Computed values

AuCu$_7$ in P$\bar{6}$m2, No. 187 by EAM (force field) => bulk elastic modulus 118 GPa
C$_{22}$H$_{32}$Te$_4$ in P$\bar{1}$, No. 2 by rVV10 => bulk elastic modulus 13 GPa
Br$_2$O in I4$_1$/amd, No. 141, at 0.5 GPa by r2SCAN+D3(BJ) => unit-cell parameter a 7.800 Å, unit-cell edge length c 9.039 Å, density ρ 4.246 g/cm3, ⟨d$_{NN}$⟩ 1.889 Å, mean first-shell distance at the Br site 1.889 Å
CuIn$_3$Zr$_4$ in P4/mmm, No. 123 by SevenNet-0 (machine-learned potential) => mean atomic volume 21.3 A^3/atom